Calculated properties

Formula	Symmetry	Method	Volume [Å³ per atom]
TiTaSiGe	Pmmm, #47	DFT (PBE)	16.0